Calculations on CaAg2 (Imma) (-3% biaxial strain in the (010) plane) with r2SCAN meta-GGA yield a density of states within about 0.2 eV of the Fermi level of 0.377 states/eV per atom, an energy relative to the unstrained cell of 17.62 meV/atom and a mean in-plane stress, positive in tension of -4.206 GPa.
With mBEEF, we obtain for hcp Co (P63/mmc) a density of states within about 0.2 eV of the Fermi level of 0.806 states/eV per atom, a spin polarisation near the Fermi level of -68.70 % and a largest spin moment on one atom of 1.758 μB. In the lab, Co (P63/mmc) shows an ordered moment of 1.72 μB (for Co, 0 K, neutron diffraction).
With vdW-DF-cx, we obtain for CaAlF6 (Fm-3m) (+1.5% uniaxial strain along [111]) a density of states within about 0.2 eV of the Fermi level of 1.417 states/eV per atom, an energy relative to the unstrained cell of 0.224 meV/atom and a uniaxial stress, positive in tension of 0.279 GPa.
With r2SCAN meta-GGA, we obtain for Sc4AsSb2Bi (P2/m) (-2.4% biaxial strain in the (001) plane) a density of states within about 0.2 eV of the Fermi level of 0.158 states/eV per atom, an energy relative to the unstrained cell of 10.69 meV/atom and a mean in-plane stress, positive in tension of -2.954 GPa.
Calculations on Zr2TiAu (P42/mmc) with r²SCAN+SOC yield a density of states within about 0.2 eV of the Fermi level of 0.953 states/eV per atom.
Calculations on Sc2NS (R3m) with DFT-LDA yield a density of states within about 0.2 eV of the Fermi level of 0.460 states/eV per atom and a mean Fermi velocity of 3.396 10⁵ m/s.
With DFT-LDA, we obtain for ScMgAu2 (P4/mmm) a density of states within about 0.2 eV of the Fermi level of 0.491 states/eV per atom.
With HSE06 hybrid DFT, we obtain for Ta6AgPd3 (Amm2) (on the lattice of Ta6AgAu3) a density of states within about 0.2 eV of the Fermi level of 0.484 states/eV per atom.
Calculations on Ta5Pt (Cmmm) with HSE06 hybrid DFT yield a density of states within about 0.2 eV of the Fermi level of 0.641 states/eV per atom.
With r2SCAN meta-GGA, we obtain for NiCuSb2 (P-3m1) (+2% biaxial strain in the (11-20) plane) a density of states within about 0.2 eV of the Fermi level of 0.359 states/eV per atom, a mean Fermi velocity of 7.585 10⁵ m/s, an energy relative to the unstrained cell of 6.904 meV/atom and a mean in-plane stress, positive in tension of 2.916 GPa.
With DFT (PBEsol), we obtain for ordered Sn0.3Ge0.3Si0.4 (R3m) a density of states within about 0.2 eV of the Fermi level of 0.080 states/eV per atom.
With HSE06 hybrid DFT, we obtain for Ti3W3Ge2Si (P-62m) a density of states within about 0.2 eV of the Fermi level of 0.484 states/eV per atom.
Calculations on Au3SbSeTe3 (R3m) with HSE06 hybrid DFT yield a density of states within about 0.2 eV of the Fermi level of 0.430 states/eV per atom.
Calculations on Hf4CuGa (I422) (on the lattice of Ta4CuGa) with r²SCAN-L yield a density of states within about 0.2 eV of the Fermi level of 1.057 states/eV per atom.
Calculations on Ta3Ge5As (C2) with HSE06 hybrid DFT yield a density of states within about 0.2 eV of the Fermi level of 0.254 states/eV per atom.
Calculations on LaPdZnGe2 (I-4m2) with AM05 yield a density of states within about 0.2 eV of the Fermi level of 0.246 states/eV per atom.
With HSE06 hybrid DFT, we obtain for CaYZn4 (F-43m) a density of states within about 0.2 eV of the Fermi level of 0.348 states/eV per atom.
With r2SCAN meta-GGA, we obtain for NbSi4C5 (I-4) a density of states within about 0.2 eV of the Fermi level of 0.350 states/eV per atom.
Calculations on RhSn2 (I4/mcm) (+2% biaxial strain in the (001) plane, other dimensions held) with r²SCAN+D3(BJ) yield a density of states within about 0.2 eV of the Fermi level of 0.379 states/eV per atom, an energy relative to the unstrained cell of 14.06 meV/atom and a mean in-plane stress, positive in tension of 5.571 GPa.
Calculations on Hf4InSnN2 (P-6m2) with DFT-LDA yield a density of states within about 0.2 eV of the Fermi level of 0.353 states/eV per atom.
With SCAN, we obtain for NiAs-type SnCu a density of states within about 0.2 eV of the Fermi level of 0.313 states/eV per atom and a mean Fermi velocity of 11.87 10⁵ m/s.
Calculations on HfNbPd (P4/nmm) with optB88-vdW yield a density of states within about 0.2 eV of the Fermi level of 0.767 states/eV per atom.
Calculations on Mo2VC2 (R-3m) (on the lattice of Ta2VC2) with MS1 yield a density of states within about 0.2 eV of the Fermi level of 0.673 states/eV per atom.
With DFT (PBEsol), we obtain for FeGa2Si (P63/mmc) (-3.6% biaxial strain in the (0001) plane, other dimensions held) a density of states within about 0.2 eV of the Fermi level of 0.375 states/eV per atom, an energy relative to the unstrained cell of 47.14 meV/atom and a mean in-plane stress, positive in tension of -17.48 GPa.
Calculations on FeN2 (Pnnm) (on the lattice of RuN2) with SCAN+rVV10 yield a density of states within about 0.2 eV of the Fermi level of 0.492 states/eV per atom, a spin polarisation near the Fermi level of -44.26 % and a largest spin moment on one atom of 2.684 μB.
Calculations on NiCuAs (P4/nmm) with HSE06 hybrid DFT yield a density of states within about 0.2 eV of the Fermi level of 0.454 states/eV per atom.
Calculations on RuCoNiAl3 (P4mm) (+2% biaxial strain in the (001) plane, other dimensions held) with r2SCAN meta-GGA yield a density of states within about 0.2 eV of the Fermi level of 0.362 states/eV per atom, a Drude plasma energy (mean over directions) of 4.009 eV, a Drude plasma energy (in the basal plane) of 4.271 eV, a resistivity times mean free path, ρλ (mean over directions) of 16.69 10⁻¹⁶ Ω m², a resistivity times mean free path, ρλ (in the basal plane) of 13.90 10⁻¹⁶ Ω m² and a resistivity times mean free path, ρλ (along c) of 27.89 10⁻¹⁶ Ω m².
Calculations on Sc2HfInC (P4/mmm) (+1% uniaxial strain along [110]) with TASK yield a density of states within about 0.2 eV of the Fermi level of 0.360 states/eV per atom.
With HSE12, we obtain for SrMgPtGe2 (I-4m2) (+0.75% biaxial strain in the (001) plane) a density of states within about 0.2 eV of the Fermi level of 0.244 states/eV per atom, an energy relative to the unstrained cell of 1.000 meV/atom and a mean in-plane stress, positive in tension of 1.055 GPa.
With r²SCAN+SOC, we obtain for Zr5Ga (P4/mmm) a density of states within about 0.2 eV of the Fermi level of 1.130 states/eV per atom.
Calculations on TiTaNi2Al4 (Pmm2) (-2% uniaxial strain along [001]) with HSE06 hybrid DFT yield a density of states within about 0.2 eV of the Fermi level of 0.372 states/eV per atom, an energy relative to the unstrained cell of 3.736 meV/atom and a uniaxial stress, positive in tension of -4.286 GPa.
With mBEEF, we obtain for Co2NiAl3 (P4/mmm) a density of states within about 0.2 eV of the Fermi level of 0.536 states/eV per atom.